Simulation summary

We ran PBEsol on the band of the torsion of CH3 bonded to N (mixed with the torsion of CH3 bonded to C; one mode per cell) at the reacting site after the step N-H* + Hf(NEtMe)4 → N-Hf(NEtMe)3* + HNEtMe on AlN(10-10), with one NH2 on each top Al and one H on each top N (0.9 nm² cell) (remark: not checked against measurements; the product may have lower forms; less sure, as it couples to atoms that were held) and found that its infrared intensity (per cell, field normal to the surface) is 0.4 km/mol.
When the Σ = 25 (430) symmetric tilt boundary with a [001] tilt axis in fcc Al is calculated with PBEsol (remark: the same calculation in r2SCAN missed its lab check), the grain boundary energy is 0.447 J/m².
We ran PBE0-D3(BJ)//ωB97X-D3(BJ) on the gas-phase dissociation BMe2(NMe2) → BMe(NMe2) + CH3 (remark: not checked against measurements) and found that its bond dissociation energy at 0 K is 4.20 eV.
We ran r²SCAN on an extra Ru atom in amorphous TiO2 (charge 0, mean over cells) (remark: a learned potential made the glass; a saddle is unconfirmed) and found that its Bader charge of Ru (at the transition state of migration) is 0.69 e, its net spin moment (at the transition state of migration) is 0 μB, its distance from Ru to its nearest atom (at the transition state of migration) is 1.99 Å and its strain energy of the glass (at the transition state of migration) is 1.97 eV.
When Ag diffusion by exchange with a vacancy in scandium trialuminide (Al3Sc) [Pm-3m, no. 221] (on Al's site, paired with a vacancy of Al) is calculated with RPBE on r2SCAN geometries (remark: the same calculation in r2SCAN missed its lab check), the activation energy of diffusion at a fixed vacancy concentration is 1.02 eV.
When an O vacancy (V(O)) in monoclinic zirconia (charge +1, spin 1/2, on the O site with 3 Zr at a mean 2.09 Å, about C1 symmetry, nucleus: O with 4 Zr at 2.10 to 2.28 Å, 4.98 Å from the atom with the most spin) is calculated with HSE06, the principal ¹⁷O hyperfine value (smallest in size) is -4.54 MHz, the principal ¹⁷O hyperfine value (middle in size) is -4.65 MHz, the principal ¹⁷O hyperfine value (largest in size) is -8.32 MHz and the core-polarization part of the isotropic ¹⁷O hyperfine coupling is 0.74 MHz.
We ran transition-state theory on optB88-vdW//r2SCAN+rVV10 on the reaction C3H7O* + H* → iPrOH at a full inhibitor layer of isopropanol (bound by iPrOH + OH* → C3H7O* + H2O; 3.6 per nm²) on a-Al2O3 with a surface OH coverage of 7.2 per nm² (1.11 nm² cell) (remark: r2SCAN+rVV10 missed its lab check on layers' densities and losses; one patch of a glass that a learned potential made; the slab has a lower form) and found that its log10 of the net rate per site in s⁻¹, ignoring competing reactions (150 °C) is -0.5, its log10 of the net rate per site in s⁻¹, ignoring competing reactions (250 °C) is 3.0, its log10 of the net rate per site in s⁻¹, ignoring competing reactions (350 °C) is 5.3 and its log10 of the net rate per site in s⁻¹, ignoring competing reactions (450 °C) is 6.8.
We ran r²SCAN on HfO2 [P21/c] (baddeleyite structure, axes a < b < c, β = 100°, in biaxial tension in (100), equal strains in the plane, free along its normal) and found that its strain normal to the plane (at 5.2% biaxial strain) is -3.3 %, its strain normal to the plane (at 5.5% biaxial strain) is 4.4 % and its strain normal to the plane (at 6% biaxial strain) is 4.3 %.
We ran PBE0-D3(BJ)/SMD//B3LYP-D4 on the aq. reaction forming Hf(OH)4 plus Ti(OH)4 from H2O plus Ti(OH)3(OHf(OH)3) (undissociated molecules at 1 mol/L in pure water, no explicit solvent) (remark: checked against only a few measurements) and found that its Gibbs energy of reaction at 25 °C is 16.0 kJ/mol.
When a free-standing (101) slab of tetragonal (P42/nmc) HfO2 with 6 cation layers (indexed on a 3.6 × 3.6 × 5.2 Å cell, bare, doped with 2 Nd for Hf and 1 O vacancy per 45 Å² cell, dopants in the second cation layer) is calculated with PBEsol on r2SCAN+rVV10 geometries (remark: the same calculation in r2SCAN+rVV10 missed its lab check; the doped film is only metastable; includes the doped film's leaving its phase with the dopants in the middle), the segregation energy from the film's middle (negative if favorable) is 0.035 eV per Nd.
When Mg on Si's site next to Sn on Si's site in α-quartz SiO2 [P3221] (net spin 1 μB at charge +1 and 0 μB at charge 0) is calculated with DD-r2SCAN (remark: it has rearranged away from the named sites; the same atoms are lower as another defect; such values missed their lab check), the relaxation energy (charge +1, from the geometry of charge 0) is 2.04 eV, the Huang Rhys factor (charge +1, from the geometry of charge 0) is 63, the effective phonon energy (charge +1, along the +1/0 configuration coordinate) is 29 meV, the relaxation energy (charge 0, from the geometry of charge +1) is 2.09 eV, the Huang Rhys factor (charge 0, from the geometry of charge +1) is 51 and the effective phonon energy (charge 0, along the +1/0 configuration coordinate) is 36 meV.
When the gas-phase dissociative electron attachment e⁻ + GaMe(O2CH) → GaMe + O2CH⁻ is calculated with ωB97M-V//ωB97X-D3(BJ) (remark: not checked against measurements), the thermochemical threshold energy at 0 K is -0.36 eV.
When an isolated pair of neutral Y and Ta atoms (lowest electronic state found, spin-unrestricted) is calculated with scalar-relativistic r2SCAN, the expectation value of S² (1.4 Å apart) is 1.01, the expectation value of S² (1.5 Å apart) is 1.01, the expectation value of S² (1.6 Å apart) is 1.01, the expectation value of S² (1.8 Å apart) is 1.01, the expectation value of S² (2 Å apart) is 2.05 and the expectation value of S² (2.2 Å apart) is 2.07.
When the gas-phase reaction IrCp(CO)(OH2) → IrCp(OH2) + CO is calculated with a collision-limit estimate on r2SCAN-D4//PBE0-D3(BJ) (remark: not checked against measurements), the log10 of an upper bound on the high-pressure rate constant in s⁻¹ (200 °C) is -14.2, the log10 of an upper bound on the high-pressure rate constant in s⁻¹ (300 °C) is -8.4 and the log10 of an upper bound on the high-pressure rate constant in s⁻¹ (400 °C) is -4.4.
When interstitial Ar (Ar(i)) in ordered Hf0.5Zr0.5O2 [Pc, no. 7] (an ordered alloy, in the lowest form on its migration path) is calculated with HSE06 (remark: depends on the cell's size; a rival form or path lies close; not checked against measurements), the lowest principal value of the elastic dipole (positive if it expands the crystal) (charge 0) is 16.6 eV, the middle principal value of the elastic dipole (positive if it expands the crystal) (charge 0) is 24.0 eV and the highest principal value of the elastic dipole (positive if it expands the crystal) (charge 0) is 34.9 eV.
We ran binary-encounter-Bethe (BEB) theory on Hartree-Fock orbitals with an ωB97M-V threshold on gaseous ReMe3 (name: trimethylrhenium) (remark: not checked against measurements; Hartree-Fock's electronic state may differ from DFT's) and found that its total electron-impact ionization cross section at 50 eV is 14.7 Å², its total electron-impact ionization cross section at 70 eV is 15.3 Å², its total electron-impact ionization cross section at 100 eV is 14.7 Å², its total electron-impact ionization cross section at 200 eV is 11.5 Å², its total electron-impact ionization cross section at 500 eV is 6.70 Å² and its total electron-impact ionization cross section at 1000 eV is 4.05 Å².